Calculated properties

Task: estimate the PBEsol on HSE06 geometries result for the silicon–oxygen complex (Si_Hf–O_i) in HfZrO4 (hafnium zirconium oxide) (Pc) (polar orthorhombic phase, Hf and Zr in alternate (001) planes, charge +1, spin 1/2, about C1 symmetry, nucleus: O with 1 O at 1.31 Å and 1 Si at 1.83 Å, part of the defect and with the most spin) (remark: this charge is never the stable one).
Answer: isotropic ¹⁷O hyperfine coupling a -25.1 MHz, axial ¹⁷O hyperfine coupling b (A∥ = a + 2b) -82.0 MHz, quadrupole coupling eQVzz/h of ¹⁷O 11.2 MHz and net spin on the atom (in its Voronoi cell) 0.465 electrons

Q: What does HSE06 give for boron replacing tellurium in rhombohedral Bi3SbTe6 (R-3m) (ordered alloy, Wyckoff position 3a, coordinated by 6 Bi at an average distance of 3.26 Å, chemical potentials referenced to the elemental phases) (remark: an unsure finite-size correction; not checked against measurements)?
A: The formation energy with Fermi level in mid gap is 3.88 eV, the most stable charge with Fermi level in mid gap is 5 e and the formation energy with Fermi level at valence band top (charge +5) is 2.08 eV.

Q: What does HSE06 (partly with r²SCAN force constants) + T-matrix give for interstitial W in BN (F-43m) (neutral) (remark: not checked against measurements; from a small supercell, whose images affect the defect strongly)?
A: The lowest resonant phonon-scattering frequency (sharp or broad, from the scattering phase shifts) is 5.0 THz.

Q: What does ωB97M-V//ωB97X-D3(BJ) give for the gas-phase oxygen transfer Ir(C2H4)(acac) + N2O → IrO(C2H4)(acac) + N2 (acac: acetylacetonate) (remark: this method missed its lab check on activation energies; spin-contaminated; strong spin-orbit coupling is left out; a far lower saddle may exist)?
A: The activation enthalpy at 298 K (from separated reactants, singlet path) is -2.0 kJ/mol.

Q: What does HSE06+D3(BJ)//r²SCAN+rVV10 give for a cluster of 6 magnesium atoms on an octahedrally coordinated (1T) PtSe2 monolayer (most stable structure located, not reacted with the substrate) (remark: the same calculation in r2SCAN+rVV10 missed its lab check; a larger cell may hold a lower, longer shape; rests on an intact structure that is metastable against reacting with the surface)?
A: The binding energy per atom against isolated adatoms (positive if bound) is 0.37 eV, the binding energy per atom against free atoms (positive if bound) is 1.27 eV and the energy to split into adsorbed clusters of 4 and 2 atoms is 0.92 eV.

Task: estimate the PBEsol result for randomly placed Ga atoms on Mo sites in Mo (Im-3m) (12.0 per 100 lattice sites).
Answer: density of states at the Fermi level 0.60 states/(eV atom)

Task: estimate the r2SCAN result for osmium replacing nitrogen in hexagonal TaN (tantalum nitride) (P-6m2) (element-rich limits at μ_i = μ_i(pure element) or where a vacancy formation energy reaches zero, other compounds neglected) (remark: not checked against measurements; may not be converged with the cell's size).
Answer: solution energy (Ta-rich, Os from bulk Os) 9.57 eV and solution energy (N-rich, Os from bulk Os) 12.22 eV

Q: What does CCSD(T) with measured sublimation enthalpies give for the reaction NiCp2(g) + 20 N2O(g) → Ni(s) + 10 CO2(g) + 5 H2(g) + 20 N2(g)?
A: The reaction enthalpy at 298 K is -61.38 eV.